Task: estimate the PBEsol result for MgCdZn2O4 (Pm).
Answer: calculated band gap Eg 0.76 eV

Task: estimate the r²SCAN result for niobium(IV) oxide (P6_3/mmc) (remark: doubtful: it includes the strain energy of another functional's geometry).
Answer: formation energy per atom -2.41 eV/atom
Experimentally, NbO2 (I41/a) has a formation enthalpy of -798.15 kJ/mol (298 K).

Task: estimate the PBE result for manganese diboride (P6/mmm).
Answer: DOS within ~0.4 eV of EF 0.249 states/eV per atom and maximum local spin moment 2.155 μB
Measurements on it find an ordered moment of 2.6 μB (for Mn, 77 K).

Task: estimate the PBEsol result for Ni-site Pt in CoNiSi4 (P4/mmm) (1 out of 4).
Answer: DOS within ~0.4 eV of EF 0.202 states/eV per atom

Q: What does r²SCAN+rVV10 give for SnGe3SSe3 (R3m)?
A: The effective mass of electrons is 0.21 m_0.

Q: What does PET-OMat-S (machine-learned potential) give for TaVMo8Ge3Si3 (C2)?
A: The formation energy per atom is -0.29 eV/atom.

Q: What does r²SCAN+rVV10 give for the (11-20) MgCdTe2 surface (R3m) (7.0 Å slab) (remark: doubtful: it includes the strain energy of another functional's geometry)?
A: The surface energy per unit area is 0.43 J m⁻².

Task: estimate the PBE result for the (001) Mn2CoO3 surface (Immm) (13.4 Å slab).
Answer: net magnetic moment μ 1.96 μB per atom

Task: estimate the WC result for a substitutional Pd impurity in iridium (1 out of 27).
Answer: DOS within ~0.4 eV of EF 0.972 states/eV per atom

Q: What does PBE give for FeNiB2 (Pmc2_1)?
A: The DOS within ~0.4 eV of EF is 0.450 states/eV per atom.

Task: estimate the PW91 result for HfSnO4 (Cmmm) (remark: doubtful: it includes the strain energy of another functional's geometry).
Answer: formation energy per atom -2.52 eV/atom

Task: estimate the PBEsol result for a (110) film of Cs2WCl6 (about 7 Å thick).
Answer: lattice parameter along the a axis 7.158 Å, lattice parameter b 10.12 Å, mean distance to the closest neighbouring atom 2.608 Å and vertical distance between the top and bottom atoms 6.721 Å

Q: What does HSE06@PBE give for Zn2Cd2SSeTe2 (Pmm2)?
A: The calculated band gap Eg is 1.21 eV.

Q: What does HSEsol give for an ultrathin sheet of ScSbSeTe2?
A: The calculated band gap Eg is 1.14 eV.

Q: What does LDA give for a sheet of PbTiCl6 (R3) (2 layers) (remark: doubtful: the cells may differ in a second way, such as a distortion that only some of them made, so their differences needn't come from the stated change)?
A: The EA is 5.85 eV.

Task: estimate the MACE-MPA-0 (machine-learned potential) result for Si-site Ge in ThSiS (I4/mmm) (1 out of 10).
Answer: ΔE_sub -0.21 eV

Q: What does PBEsol give for N-site B in Hf3CN2 (P-3m1) (5.56% B substitution)?
A: The lattice parameter along the a axis is 3.215 Å, the c-axis lattice parameter is 7.857 Å, the average distance from the impurity site to the 6 nearest atoms is 2.279 Å and the change in average atomic volume is 0.709 %.

Q: What does PET-MAD-S 1.6 (machine-learned potential) give for the (11-20) Pb4SnSe5 surface (R-3m) (4.4 Å slab)?
A: The surface energy per unit area is 0.21 J m⁻².

Q: What does PBE give for a neutral P antisite on the Al site (next to 2 As and 2 P) in Al5P4As (Cm) (30 atoms per supercell, pure elements as reference) (remark: doubtful: it includes the strain energy of another functional's geometry)?
A: The E_f is 2.79 eV.

Task: estimate the PBE result for the (001) surface of GeSi2 (C2/m) (11.5 Å film, hydrogen-capped).
Answer: calculated Eg^dir 1.101 eV

Q: What does optB88-vdW give for the (110) SnGe surface (F-43m) (H-terminated 4.4 Å slab) (remark: doubtful: it includes the strain energy of another functional's geometry)?
A: The surface energy γ relative to the bulk crystal and gas-phase H2 is 0.486 J m⁻².

Task: estimate the LDA result for PdAu (R-3m) (remark: doubtful).
Answer: DOS within ~0.4 eV of EF 0.641 states/eV per atom

Q: What does LDA give for caesium hexafluoroarsenate (R-3)?
A: The average volume per atom is 15.1 Å³ per atom.

Task: estimate the PET-OMAD-S (machine-learned potential) result for the (110) surface of IrInBi (F-43m) (6.8 Å film).
Answer: surface energy per unit area 0.83 J m⁻²